Crystal  Case  Functional  Remark  Thermochemical onset at 0 K [eV]
gas-phase dissociative ionization e⁻ + Mn(MeCp)(CO)2 → Mn(MeCp)(CO) + CO⁺ + 2 e⁻  -  B2GP-PLYP-D3(BJ)//ωB97X-D3(BJ)  not checked against measurements; a ground state's spin is unsure; spin-contaminated  15.77
gas-phase dissociative electron attachment e⁻ + PhNMe2 → Ph + NMe2⁻  parent molecule: N,N-dimethylaniline  r²SCAN-D4//ωB97X-D3(BJ)  not checked against measurements  3.25
gas-phase dissociative ionization e⁻ + InH2(iPr) → InH2⁺ + iPr + 2 e⁻  -  ωB97M-V//ωB97X-D3(BJ)  not checked against measurements  8.96
gas-phase dissociative ionization e⁻ + Co(NH2)(chd) → Co(NH2)⁺ + chd + 2 e⁻  chd: 1,3-cyclohexadiene  r²SCAN-D4//ωB97X-D3(BJ)  not checked against measurements; a ground state's spin is unsure  9.53
CF3CHCF3⁻ + OH channel of dissociative attachment to (CF3)2CHOH in the gas phase  parent molecule: hexafluoroisopropanol  r²SCAN-D4//ωB97X-D3(BJ)  not checked against measurements  1.34
gas-phase dissociative electron attachment e⁻ + BCl2(OiPr) → BCl2⁻ + OiPr  -  CCSD(T)//ωB97X-D3(BJ)  not checked against measurements  4.53
the gas-phase dissociative ionization e⁻ + TeO2Br2 → TeOBr2 + O⁺ + 2 e⁻  -  PBE0-D3(BJ)//ωB97X-D3(BJ)  not checked against measurements  15.78
gas-phase DI process e⁻ + YCl2(SH) → 2e⁻ + YCl2⁺ + SH  -  CCSD(T)//ωB97X-D3(BJ)  not checked against measurements  10.67
gas-phase ion-pair formation e⁻ + PCl2(NEtMe) → PCl2⁻ + NEtMe⁺ (rearranged) + e⁻  -  B2GP-PLYP-D3(BJ)//ωB97X-D3(BJ)  not checked against measurements  6.72
gas-phase ion-pair formation e⁻ + GeH2Et2 → GeH2Et⁻ + C2H5⁺ + e⁻  -  PBE0-D3(BJ)//ωB97X-D3(BJ)  not checked against measurements  9.85
dissociation of an isolated VCl3I molecule into VCl3 and I⁻ upon capture of a free electron  -  ωB97M-V//ωB97X-D3(BJ)  not checked against measurements; unsure, as CCSD(T) disagrees  -1.57
dissociative ionization of gaseous VO2Br into VOBr + O⁺ + 2 e⁻ by electron impact  -  CCSD(T)//ωB97X-D3(BJ)  not checked against measurements; some of this molecule's thresholds have a large triples correction  19.29
the gas-phase dissociative electron attachment e⁻ + BHMeCl → BMeCl + H⁻  -  PBE0-D3(BJ)//ωB97X-D3(BJ)  not checked against measurements  3.67
gas-phase dissociative electron attachment e⁻ + InEtCl2 → InEtCl + Cl⁻  -  CCSD(T)//ωB97X-D3(BJ)  not checked against measurements  0.37
SH⁺ + Y + 2e⁻ fragmentation channel of gas-phase Y(SH) under electron ionization  -  ωB97M-V//ωB97X-D3(BJ)  not checked against measurements; an atom's spin-orbit lowering may be too small  14.23
SiF3⁺ + I + 2e⁻ channel in electron ionization of gaseous SiF3I  -  PBE0-D3(BJ)//ωB97X-D3(BJ)  not checked against measurements  12.58
Ir(CO)3⁺ + F + 2e⁻ channel in electron ionization of gaseous IrF(CO)3  -  r²SCAN-D4//ωB97X-D3(BJ)  not checked against measurements  12.62
gas-phase dissociative electron attachment e⁻ + TaCl4(dmae) → TaCl4 + dmae⁻  dmae: 2-dimethylaminoethoxo  r²SCAN-D4//ωB97X-D3(BJ)  not checked against measurements  3.14
gas-phase dissociative electron attachment e⁻ + SiMe3(CH2tBu) → SiMe3 + CH2tBu⁻  -  r²SCAN-D4//ωB97X-D3(BJ)  not checked against measurements  3.45
gas-phase dissociative ionization e⁻ + Si(NMe2)(OEt) → Si(NMe2)⁺ + OEt + 2 e⁻  -  PBE0-D3(BJ)//ωB97X-D3(BJ)  not checked against measurements; a structure keeps a stray imaginary mode  10.84
gas-phase electron-impact dissociative ionization RuH + e⁻ → H⁺ + Ru + 2e⁻  -  B2GP-PLYP-D3(BJ)//ωB97X-D3(BJ)  not checked against measurements; an atom's spin-orbit lowering may be too small  16.10
TiHF2⁺ + H + 2e⁻ channel in electron ionization of gaseous TiH2F2  -  B2GP-PLYP-D3(BJ)//ωB97X-D3(BJ)  not checked against measurements  11.31
IrH(CO)2⁻ + CO channel of dissociative attachment to IrH(CO)3 in the gas phase  -  B2GP-PLYP-D3(BJ)//ωB97X-D3(BJ)  not checked against measurements  0.28
the gas-phase ion-pair formation e⁻ + Ru(EtCp)Et(CO)2 → Ru(EtCp)(CO)2⁻ + C2H5⁺ + e⁻  -  r²SCAN-D4//ωB97X-D3(BJ)  not checked against measurements  8.49